## ilmenite CdTiO3 (R-3), at 600 K
DFT (r2SCAN) results
50% thermal conductivity accumulation frequency: 59 cm⁻¹
90% thermal conductivity accumulation frequency: 235 cm⁻¹

## molybdenum sulfide selenide (P-6m2, hexagonal), at 300 kelvin
r2SCAN+rVV10 results
median speed of heat-carrying phonons along the lowest-κ direction: 1.5 km s⁻¹
κ-weighted median phonon lifetime for transport along the least conductive direction: 88 ps

## cesium hexafluoroarsenate (R-3, rhombohedral), n-type carriers
r2SCAN with spin–orbit coupling results
peak relaxation-time-normalized power factor at 300 K: 3.7 ×10¹⁰ W/(m K² s)
peak relaxation-time-normalized power factor at 600 K: 9.6 ×10¹⁰ W/(m K² s)
peak relaxation-time-normalized power factor at 900 K: 15 ×10¹⁰ W/(m K² s)

## ZnMgSeS (R3m, rhombohedral), at 300 kelvin
DFT (r2SCAN) results
frequency ω at which the normalized cumulative κ_L of 100 nm grains reaches 50%: 77 cm⁻¹
frequency ω at which the normalized cumulative κ_L of 100 nm grains reaches 90%: 161 cm⁻¹